{"formula": "a free-standing (001) film of 6 cation layers cut from polar orthorhombic (Pca21) HfO2", "case": "polar axis c, with 1 × (O²⁻ added on the positive face and O²⁻ taken off on the negative face) per 26 Å² cell, faces named by its polarization as cut", "xc": "HSE06 on r2SCAN+rVV10 geometries", "remark": "not checked against measurements", "total energy of the corresponding bulk phase relative to the bulk m-phase (P21/c) [meV per cation]": 72.4}